With DFT (PBE), we obtain for Zn4S3O in P-43m a G_H of 34.10 GPa, a Hill-averaged Young's modulus of 89.54 GPa, a ZnO–ZnS mixing energy (F4̄3m endmembers as reference) of 67.70 meV per atom, a Hill-averaged Poisson ratio of 0.313, an isotropic aggregate V_P of 5.390 km/s and a transverse wave speed c_T in a polycrystalline solid of 2.813 km/s.
Calculations on a free-standing 2D crystal of rhombohedral Bi₂Se₃ in R3̄m (1L) with rev-vdW-DF2 yield an effective mass of electrons of 0.11 m₀.